DFT results

When rhombohedral PbSnSSe (R3m, #160) (-1.6% biaxial strain in the (0001) plane) is calculated with PBE+SOC, the cell volume per atom is 26.9 Å³/atom.
We ran DFT-PBE on PtCoOSe (R3m) (+1.5% uniaxial strain along [1-100]) and found that its avg. Fermi velocity v_F is 3.135 10⁵ m/s, its strain energy E_s is 0.969 meV per atom and its σ_uniaxial (tensile > 0) is 1.613 GPa.